Simulation summary

| crystal | space group | theory | remark | formation enthalpy [eV per atom] |
|---|---|---|---|---|
| tetragonal Nb2VCN2 | I4/mmm | HSE06 | - | -0.91 |
| orthorhombic sodium tetrahydridogallate (NaGaH4) | Cmcm | PBEsol | - | -0.11 |
| Ca2MgSe3 | Cc | rMS-RPBEl | doubtful: it includes the strain energy of another functional's geometry | -1.58 |
| Cu2TeCl6 | R-3 | r2SCAN+D3(BJ) | - | -0.67 |
| NbZrTi2N4 | Pmm2 | LDA | doubtful: it includes the strain energy of another functional's geometry | -1.92 |
| In5As4P | Imm2 | HSE06 | - | -0.35 |
| trigonal AlLuSi2 | P-3m1 | MS2 | doubtful: it includes the strain energy of another functional's geometry | -0.31 |
| orthorhombic ordered Sn0.2Ge0.1Si0.7 | Imm2 | r2SCAN | - | 0.10 |